First-principles data

r2SCAN+rVV10 predicts that LiAlGe2P4 (space group #82) has an atomic volume of 20 Å3/atom.
r2SCAN+U predicts that CaNi(CO3)2 (space group #148) has an atomic volume of 11 Å3/atom.